First-principles data

At the PBEsol level, ordered Cd0.5Zn0.5O (P-4m2, No. 115) (uniaxial strain ε = +0.75% along [100]) shows a length of lattice vector c of 4.873 Å, a density of 6.257 g/cm3, a mean NN distance of 2.037 Å, a shortest bond length from Cd to its first coordination sphere of 2.189 Å, a longest Cd bond length in the first coordination shell of 2.190 Å and a mean lateral strain ε_lat of -0.280 %. According to PBE, Mg2AsBr (R-3m) (-1% biaxial strain in the (10-10) plane) has a length of lattice vector c of 19.54 Å, a density of 3.656 g/cm3, a mean NN distance of 2.740 Å, a shortest bond length from As to its first coordination sphere of 2.640 Å, a longest As bond length in the first coordination shell of 2.649 Å and a strain perpendicular to the (10-10) plane of 1.014 %. According to PBE, HfTaV4 (R-3m) (-3% biaxial strain in the (11-20) plane) has a length of lattice vector c of 24.65 Å, a density of 10.03 g/cm3, a mean NN distance of 2.611 Å, a shortest bond length from V to its first coordination sphere of 2.450 Å, a longest V bond length in the first coordination shell of 3.091 Å and a strain perpendicular to the (11-20) plane of 4.528 %. According to PBE, FeRuCo3Ni3 (P-4m2) (-2% uniaxial strain along [100]) has a length of lattice vector c of 7.105 Å, a density of 9.305 g/cm3, a mean NN distance of 2.489 Å, a shortest bond length from Ru to its first coordination sphere of 2.522 Å, a longest Ru bond length in the first coordination shell of 2.569 Å and a mean lateral strain ε_lat of 0.780 %. According to LDA, SnHfSr2O6 (I4/m, No. 87) (uniaxial strain ε = -1% along [110]) has a length of lattice vector c of 8.178 Å, a density of 7.323 g/cm3, a mean NN distance of 2.137 Å, a shortest bond length from O to its first coordination sphere of 2.020 Å, a longest O bond length in the first coordination shell of 2.049 Å and a mean lateral strain ε_lat of 0.209 %. At the PBEsol level, Ti2ZrBa3Se9 (P4mm, No. 99) (-2.4% biaxial strain parallel to (100)) shows a length of lattice vector c of 14.86 Å, a density of 5.724 g/cm3, a mean NN distance of 2.664 Å, a shortest bond length from Zr to its first coordination sphere of 2.497 Å, a longest Zr bond length in the first coordination shell of 2.667 Å and a strain perpendicular to the (100) plane of 2.057 %. At the PBE level, ordered Na0.5Li0.5Ta0.5Nb0.5O3 (R3, No. 146) (+3% biaxial strain parallel to (11-20)) shows a length of lattice vector c of 14.37 Å, a density of 5.394 g/cm3, a mean NN distance of 1.963 Å, a shortest bond length from Li to its first coordination sphere of 2.077 Å, a longest Li bond length in the first coordination shell of 2.684 Å and a strain perpendicular to the (11-20) plane of -1.238 %. At the PBEsol level, Ga2AlSbAs2 (P3m1, No. 156) (+2% biaxial strain parallel to (10-10)) shows a length of lattice vector c of 10.30 Å, a density of 4.773 g/cm3, a mean NN distance of 2.507 Å, a shortest bond length from As to its first coordination sphere of 2.475 Å, a longest As bond length in the first coordination shell of 2.525 Å and a strain perpendicular to the (10-10) plane of -1.248 %. At the r²SCAN level, Cu3Ni (I4/mmm) (-2% uniaxial strain along [100]) shows a length of lattice vector c of 7.068 Å, a density of 9.300 g/cm3, a mean NN distance of 2.488 Å, a shortest bond length from Cu to its first coordination sphere of 2.488 Å, a longest Cu bond length in the first coordination shell of 2.521 Å and a mean lateral strain ε_lat of 0.852 %. According to PBEsol, GaAlSc4N6 (P4/nmm, No. 129) (-1.5% biaxial strain parallel to (100)) has a length of lattice vector c of 25.74 Å, a density of 4.839 g/cm3, a mean NN distance of 2.093 Å, a shortest bond length from Sc to its first coordination sphere of 2.084 Å, a longest Sc bond length in the first coordination shell of 2.269 Å and a strain perpendicular to the (100) plane of 0.752 %. According to PBEsol, InGa2ScN4 (P-42m) (+1% uniaxial strain along [100]) has a length of lattice vector c of 4.783 Å, a density of 5.648 g/cm3, a mean NN distance of 2.008 Å, a shortest bond length from N to its first coordination sphere of 1.974 Å, a longest N bond length in the first coordination shell of 2.142 Å and a mean lateral strain ε_lat of -0.386 %. According to r²SCAN, C40 VSi2 (-3% biaxial strain parallel to (10-10)) has a length of lattice vector c of 6.132 Å, a density of 4.985 g/cm3, a mean NN distance of 2.409 Å, a shortest bond length from V to its first coordination sphere of 2.425 Å, a longest V bond length in the first coordination shell of 2.690 Å and a strain perpendicular to the (10-10) plane of 1.185 %. Experiment gives unstrained VSi2 (C40, P6222) a = 4.572, c = 6.373 Å. Experiment gives unstrained VSi2 (hexagonal, P6222) a density of 4.7 g/cm³.